{"compound": "OH on the clean TiN(111) surface, Ti-terminated", "system": "coverage 1.08 × 10¹⁴ cm⁻², molecular state", "method": "RPBE", "remark": "the slab's magnetism is unchecked; at best metastable, as a reacted form is lower in r2SCAN+rVV10", "shortest O-Ti bond length between adsorbate and surface [Å]": 2.17}
{"compound": "atomic O adsorbed on fluorinated anatase TiO2(001), with 4.7 terminal F per nm²", "system": "coverage of 0.78 nm⁻²", "method": "r²SCAN+rVV10", "remark": "the real surface's reconstruction is left out", "shortest O-Ti bond length between adsorbate and surface [Å]": 1.85, "shortest bond length between adsorbate O and surface O [Å]": 1.43}
{"compound": "Si(OEt)4 adsorbed on bare C54-TiSi2(001)", "system": "coverage 0.64 × 10¹⁴ cm⁻², molecular state", "method": "rev-vdW-DF2", "remark": "the thin slab distorts; the surface is metastable, as it has a lower form", "shortest O-Ti bond length between adsorbate and surface [Å]": 2.01}